Simulation summary

crystal	symmetry	system	functional	remark	result
SrHOF	P6_3mc	-	PBEsol+D3	-	calculated E_g^dir 4.675 eV
Ba2IrCuCd4	Amm2	-	PET-MAD-S 1.6 (machine-learned potential)	-	volume per atom 25.6 Å³/atom
TiPdGe	P-62m	+2.4% [0001] uniaxial strain, lateral dimensions fixed	optB88-vdW	-	density of states within about 0.2 eV of the Fermi energy 0.598 states/eV per atom
CdPbCl6	R-3	-	SevenNet-0+D3(BJ) (machine-learned potential)	-	C44 13.91 GPa; Poisson's ratio from the Hill-averaged bulk and shear moduli 0.299; speed of sound (longitudinal, polycrystalline) 3.183 km/s; aggregate shear-wave velocity V_S 1.705 km/s; Debye temperature from elastic constants 191.5 K
La4SbP2S	P2/m	-	r2SCAN+SOC	-	formation energy -1.91 eV/atom
Zr2FeZn3	P6_3/mmc	-	LDA+SOC	doubtful	highest spin magnetic moment among all atomic sites 1.013 μ_B
ZrTa2C3	I4/mmm	+2.4% uniaxial strain along [100], other dimensions held	r²SCAN	-	density of states within about 0.2 eV of the Fermi energy 0.294 states/eV per atom; E_strained − E_unstrained 11.11 meV per atom; axial stress under uniaxial loading (tensile positive) 12.27 GPa
Sr2ZnO3	P-3m1	-	GGA-PBEsol	-	formation energy -2.24 eV/atom